Computed values

- Al2 N1 P1 [R3m, no. 160]: HSE calculated band gap 0.30 eV
- Sr2CuWO6 [I4/m], -3% uniaxial strain along [100]: SevenNet-0 (machine-learned potential) energy relative to the unstrained cell 5.231 meV/atom, uniaxial stress, positive in tension -4.360 GPa
- HfTi3O8 [Cmmm], +0.5% biaxial strain in the (001) plane: GGA-PBEsol lowest optical phonon at the zone centre (negative if imaginary) -84.74 cm⁻¹, mean electronic relative permittivity 7.007, long-wavelength refractive index (mean over directions) 2.647
- Be4Se3S [P-43m], -1% biaxial strain in the (111) plane: GGA-PBE (remark: without LO-TO splitting) highest zone-center phonon frequency 622 cm-1